Simulation summary

Compound  Space group  Case  Method  Remark  Result
wurtzite cadmium sulphide  P6$_3$mc, No. 186  zinc in an interstitial position, chemical potentials referenced to the elemental phases  HSE  a lower state may be missing; not checked against measurements  formation energy with Fermi level in mid gap 0.60 eV; most stable charge with Fermi level in mid gap 2 e; formation energy with Fermi level at valence band top (charge +2) -1.63 eV; formation energy with Fermi level at valence band top (charge +1) 0.26 eV; formation energy with Fermi level at valence band top (charge 0) 2.27 eV
3C-SiC  F-43m  H on C's site, with the pure elements as reservoirs  rev-vdW-DF2 with HSE06 band edges  not checked against measurements  formation energy with Fermi level in mid gap 3.61 eV; most stable charge with Fermi level in mid gap 1 e
ordered In$_{0.75}$Al$_{0.25}$As  P-43m, No. 215  oxygen in an interstitial position, ordered alloy, chemical potentials referenced to the elemental phases  r²SCAN+rVV10 with HSE06 band edges  a lower state may be missing; not checked against measurements  formation energy with Fermi level in mid gap -1.88 eV; most stable charge with Fermi level in mid gap 0.00 e
InAl7N8  Cm  Gd on In's site, an ordered alloy, with the pure elements as reservoirs  r²SCAN with HSE06 band edges  the guest's 4f shell is frozen; not checked against measurements  formation energy with Fermi level in mid gap -1.53 eV; most stable charge with Fermi level in mid gap 0.00 e